DFT results

At the vdW-DF-cx level, Y2VAsO8 [I-4m2] shows an electron effective mass m* of 2.09 mₑ.

According to LDA, the (110) surface of Au8Ag intermetallic [I4/mmm, tetragonal] (t_film = 6.1 Å) (remark: doubtful: it includes the strain energy of another functional's geometry) has a surface energy of 1.65 J m⁻².

According to HSE12s, the (10-10) surface of yttrium nickel aluminum germanide (Y3NiAl3Ge2) [P-62m, hexagonal] (t_film = 11.9 Å) has a density of states within about 0.2 eV of the Fermi energy of 0.228 states/eV per atom.

At the rVV10 level, a 2D form of hafnium titanium tin sulfide (Hf2Ti2SnS10) [C2/m, monoclinic] (2L) shows a theoretical band gap of 0.62 eV.

At the HISS level, a film with its surfaces parallel to the (001) planes of titanium niobium germanide (Ti2NbGe6) (t_film ≈ 14 Å, surface ∥ parent {0001}_hex) shows a density of states within about 0.2 eV of the Fermi energy of 0.470 states/eV per atom.

At the PBEsol level, a neutral tantalum-on-zinc antisite (Ta_{Zn}) (next to 6 Zn and 8 Zr) in Zr5TaZn4 intermetallic [P4/mmm, tetragonal] (periodic cell with 40 atoms) shows a density of states within about 0.4 eV of the Fermi energy of 0.839 states/eV per atom.

According to PBEsol, FeAsO4 [P-1, triclinic] has a theoretical largest energy gap near the Fermi level of 0.991 eV and a theoretical HOMO-LUMO gap of 0.991 eV.

At the HSE06 level, the (10-10) surface of RuCo3 intermetallic [P-3m1, trigonal] (t_film = 8.9 Å) shows a theoretical band gap of 0.00 eV.